Computed values

We ran LDA on CoCu3Al (I4mm, No. 107) and found that its density of states within about 0.2 eV of the Fermi level is 0.781 states/eV per atom, its spin polarisation near the Fermi level is -55.60 % and its largest spin moment on one atom is 1.440 μB. When CrRh3 (Pm-3m, No. 221) is calculated with r²SCAN-L, the density of states within about 0.2 eV of the Fermi level is 1.034 states/eV per atom, the mean Fermi velocity is 4.745 10⁵ m/s, the spin polarisation near the Fermi level is 26.84 % and the largest spin moment on one atom is 2.301 μB. We ran HSE06 on Fe7Co (P-6m2, No. 187) and found that its density of states within about 0.2 eV of the Fermi level is 0.777 states/eV per atom. We ran PBEsol on a BaAuIn2Si(100) slab (I4mm, No. 107) (4.6 Å film) and found that its density of states within about 0.2 eV of the Fermi level is 0.554 states/eV per atom. When a TaNb2Al(110) slab (P4/mmm, No. 123) (7.2 Å film) is calculated with rev-vdW-DF2, the density of states within about 0.2 eV of the Fermi level is 1.194 states/eV per atom. When Zr2TiNbN4 (P4mm, No. 99) is calculated with HSE06, the density of states within about 0.2 eV of the Fermi level is 0.320 states/eV per atom. When a ScAu8Ga2(100) slab (P-1, No. 2) (9.9 Å film) is calculated with PBEsol, the density of states within about 0.2 eV of the Fermi level is 0.355 states/eV per atom. When a Mg2Zr2Ti(110) slab (I4/mmm, No. 139) (6.4 Å film) is calculated with LDA, the density of states within about 0.2 eV of the Fermi level is 1.395 states/eV per atom.